Simulation summary

| crystal | space group | system | method | result |
|---|---|---|---|---|
| tetragonal Cs2PdHgBr6 | I4/mmm | -3% uniaxial strain along [100], other dimensions held | HSE06 | nearest-neighbor distance averaged over all atoms 2.743 Å; minimum first-shell coordination distance d_min of Br 2.445 Å; longest Br–neighbour distance in the first coordination sphere 2.467 Å |
| cubic W2CrMn | Fm-3m | - | r²SCAN | density of electronic states g(E) within roughly 0.2 eV on either side of the Fermi level 0.702 states/eV per atom; Fermi velocity averaged over the Fermi surface 3.573 10⁵ m/s; elastic stiffness coefficient c12 209.7 GPa; elastic stiffness coefficient c44 126.5 GPa |
| hexagonal SrZnSn | P-6m2 | - | MACE-MPA-0 (machine-learned potential) | lowest ω_opt(Γ) (< 0 if imaginary) 71.75 1/cm |
| hexagonal GeHF3 | P6_3 | at 8 GPa | r2SCAN+D3(BJ) | atomic volume 10.2 Å^3/atom |